Computed values

1. InGaZnO4 (amorphous), O atom (bonded to 3 In, 1 Ga and 1 Zn; 2.48 Å from the defect) at an O vacancy holding one H (charge +1; as H on metal; the missing O was bonded to 1 In, 1 Ga and 2 Zn; nearest metals Ga at 2.0 Å, Zn at 2.2 Å, Zn at 2.4 Å, In at 3.0 Å and Ga at 3.1 Å): HSE06 on r2SCAN geometries (remark: such values missed their lab check; a learned potential made the glass) quadrupole coupling C_Q of ¹⁷O 2.36 MHz
2. gas-phase reaction SiH3Et → SiH4 + C2H4: r2SCAN-D4//PBE0-D3(BJ) (remark: not checked against measurements) activation enthalpy at 298 K (one step) 311.8 kJ/mol
3. corundum (aluminum(III) oxide), H interstitial defect adjacent to a Si-for-Al substitution, charge -1, spin 1/2, about C3 symmetry, nucleus: H with 1 Si at 1.41 Å and 1 Al at 1.77 Å, part of the defect, 1.41 Å from the atom with the most spin: DD-PBE0 on HSE06 geometries isotropic ¹H hyperfine coupling a 11.2 MHz, axial ¹H hyperfine coupling b (A∥ = a + 2b) 4.62 MHz, net spin on the atom (in its Voronoi cell) 0.005 electrons
4. COOH* on Al-terminated Al3Ta(110): rev-vdW-DF2 shortest bond from adsorbate O to surface Al 1.94 Å, shortest bond from adsorbate C to surface Al 2.06 Å, longest O-C bond length within the adsorbate 1.33 Å, O-H bond length within the adsorbate 0.99 Å
5. amorphous SiO2 with 4.1×10¹⁴ OH/cm², tetrakis(dimethylamido)hafnium adsorbed on a full inhibitor layer of 1,2,4-triazole (bound by triazole + OH* → C2H2N3* + H2O; 3.4 per nm²), less one molecule per cell,, 10 Pa gas pressure, 1.45 nm² cell: transition-state theory on ωB97M-V//r2SCAN+rVV10 (remark: not checked against measurements; one patch of a glass that a learned potential made; the slab has a lower form; with estimated vibrations) log10 of the equilibrium fractional coverage by the intact molecule, ignoring reactions (250 °C) -6.8
6. Ir5 cluster on Ir(111), lowest-energy structure found, unreacted with the surface: r2SCAN+rVV10 (remark: this method missed its lab check; a larger cell may hold a lower, longer shape) energy to detach one atom as an isolated adatom 1.59 eV
7. HfN (hafnium(III) nitride) [Fm-3m], F at a vacancy trap on the N sublattice, F neighboring 6 Hf, incl. N vacancy formation, μ_F from F2(g), μ_N from pure N: r2SCAN+rVV10 on rescaled r2SCAN geometries (remark: not checked against measurements) solution energy (without zero-point energy) 1.35 eV, solution energy (with zero-point energy from r2SCAN) 1.35 eV
8. reaction CHClBr(g) + e⁻ → CHBr⁺(g) + Cl⁻(g) + e⁻: r2SCAN-D4//ωB97X-D3(BJ) (remark: not checked against measurements) thermochemical threshold energy at 0 K 9.16 eV
9. displacement of 2 H2O from [Fe(H2O)6]²⁺(aq) by C2H7NO(aq) to form [Fe(C2H7NO)(H2O)4]²⁺(aq), ligand, in any protonation state: ethanolamine: PBE0-D3(BJ)/SMD//B3LYP-D4 with 12 explicit outer waters (remark: the same calculation in ωB97M-V/SMD missed its lab check; the method's mean absolute error on like measurements is 2.2 log units) log10 of the binding constant at 25 °C 6.3
10. gas-phase dissociative ionization e⁻ + Mo(allyl)(CO)2 → Mo(CO)2⁺ + allyl + 2 e⁻: ωB97M-V//ωB97X-D3(BJ) (remark: not checked against measurements; far from the other functionals; a ground state's spin is unsure) thermochemical threshold energy at 0 K 9.61 eV
11. ZrO2 (zirconium(IV) oxide) [Pca21], Pt-for-Zr substitution: HSE06 (remark: spin-orbit coupling matters here, and is left out; less sure for a partly filled d or f shell; the carriers may be the host's own; a charge may not be stable; the host's gap may be too narrow) transition level above valence band (+2/+1) 0.34 eV, transition level below conduction band (+2/+1) 5.19 eV
12. the gas-phase abstraction SiCl(CH3)3 + H → Si(CH3)3 + HCl: ωB97M-V//ωB97X-D3(BJ) reaction enthalpy at 298 K 72.2 kJ/mol, Gibbs energy of reaction at 100 °C and 1 bar 54.7 kJ/mol, Gibbs energy of reaction at 200 °C and 1 bar 50.4 kJ/mol, Gibbs energy of reaction at 300 °C and 1 bar 46.4 kJ/mol, Gibbs energy of reaction at 400 °C and 1 bar 42.6 kJ/mol
13. B-ditantalum pentoxide [C2/c], Nb-for-Ta substitution: r2SCAN (remark: this charge state isn't settled) distance from the Nb atom to its nearest neighbour, O (charge +2) 1.81 Å, displacement of the Nb atom from the lattice site (charge +2) 0.24 Å
14. reaction [Ta(C2H3O2)(OH)4(H2O)] + C2H4O2 ⇌ [Ta(C2H3O2)2(OH)3] + 2 H2O in aqueous solution, ligand, in any protonation state: acetate: ωB97M-V/SMD//B3LYP-D4 with 12 explicit outer waters (remark: not checked against measurements, and ωB97M-V/SMD's mean absolute error on binding constants is 1.8 log units) log10 of the equilibrium constant at 25 °C -0.4, standard Gibbs energy of reaction at 25 °C 2.2 kJ/mol
15. reaction Ru(dmbd)(CO)3* → Ru(dmbd)(CO)2* + CO* on Ru(10-11), dmbd: 2,3-dimethylbutadiene: r2SCAN+rVV10//rev-vdW-DF2 (remark: the same calculation in rev-vdW-DF2 missed its lab check; it probably has a faster way to split) activation barrier from the adsorbed reactant 0.03 eV, energy of the transition state relative to the gas-phase reactant -5.14 eV
16. V_O near the SiO2/4H-SiC interface, polar (0001) and (000-1) faces, a-SiO2, 2.6 Å from interface 1 with the Si-terminated (0001) face of 4H-SiC, 2-Si-bonded site: HISS (remark: one site in one model; the carrier is trapped on other atoms nearby; not converged with the cell's size; the same calculation in HSE06 missed its lab check) effective correlation energy U (charge +1) -0.82 eV
17. 6.25 cat.% La + 3.12 cat.% Si co-doped tetragonal HfO2 (P42/nmc) with compensating O vacancies on 1.56% of O sites, stress-free, Hf29La2SiO63 SQS supercell, one configuration: PBEsol (remark: the same calculation in r2SCAN+rVV10 missed its lab check; the tetragonal cell is distorted, and is tetragonal only on average; the cell is held, and may deform if free; linear only in small fields; functionals disagree widely) mean static permittivity (at fixed strain) 66.9, lowest principal static permittivity (at fixed strain) 23.6, middle principal static permittivity (at fixed strain) 50.3, highest principal static permittivity (at fixed strain) 126.9
18. metal-ferroelectric-metal stack of (001)-oriented P4mm BaTiO3 and Pt(001) electrodes at zero bias, 17 cation planes thick, ending in BaO, fcc Pt strained to fit the film, abrupt single-domain model: RPBE on r2SCAN+rVV10 geometries (remark: not checked against measurements) out-of-plane electric field in the film (negative if it opposes the polarization) 1.2 MV/cm
19. 1T-SnS2 monolayer, free-standing, with adjacent upper-face and lower-face S vacancies at minimum separation and one Sb atom: rev-vdW-DF2 on r2SCAN+rVV10 geometries (remark: not checked against measurements) barrier to pass through the sheet from where it lands 1.92 eV, barrier to pass through the sheet from its deepest site 1.94 eV
20. amorphous In-Ga mixed oxide with a molar In-to-Ga ratio of 2:1, O atom (bonded to 3 In and 1 Ga at 1.92 to 2.25 Å), quenched sample no. 2, free of defects: r2SCAN (remark: such values missed their lab check; a learned potential made the glass) quadrupole coupling C_Q of ¹⁷O -3.03 MHz, field-gradient asymmetry η 0.29
21. clean Pt(111) surface, Cl atom (in Cl2MoO; bonded to Mo; one of 2 alike) of the adsorbed product of the step MoO2Cl2 → MoOCl2* + O*, surface coverage 0.94 nm⁻²: PBEsol ΔSCF on r2SCAN+rVV10 geometries (remark: not checked against measurements; the program warned about the relaxation's electronic state; the product may have lower forms) core-level Cl 2p3/2 binding-energy shift (relative to Cl bonded to Mo in gaseous MoO2Cl2, after adding the adsorbate-free surface's work function) -2.75 eV
22. the gas-phase ion-pair formation e⁻ + Ge(OH)(dmamp) → Ge(OH)⁻ + dmamp⁺ (rearranged) + e⁻, dmamp: 1-dimethylamino-2-methyl-2-propoxo: r2SCAN-D4//ωB97X-D3(BJ) (remark: not checked against measurements) thermochemical threshold energy at 0 K 8.46 eV
23. AlH2F* on Al-terminated Al3Ti(110): optB88-vdW//rev-vdW-DF2 (remark: the same calculation in rev-vdW-DF2 missed its lab check) adsorption energy (negative if bound) -1.80 eV, formation energy (against Al(s), HF(g) and H2(g)) -2.47 eV
24. gas-phase ion-pair formation e⁻ + Ga(allyl)Me → GaMe⁺ + allyl⁻ + e⁻: B2GP-PLYP-D3(BJ)//ωB97X-D3(BJ) (remark: not checked against measurements) thermochemical threshold energy at 0 K 8.13 eV